Simulation summary

| formula | symmetry | functional | single-crystal elastic constant C33 [GPa] | single-crystal elastic constant C44 [GPa] | ν$_{VRH}$ | longitudinal wave speed c$_{L}$ in a polycrystal [km s⁻¹] | transverse elastic wave velocity in the polycrystal [km s⁻¹] | θ$_{D}$^el [K] |
|---|---|---|---|---|---|---|---|---|
| trigonal C$_{5}$Mo$_{4}$SiW$_{2}$ | #156 | GGA-PBEsol | 712.7 | 256.9 | 0.242 | 7.672 | 4.473 | 666.3 |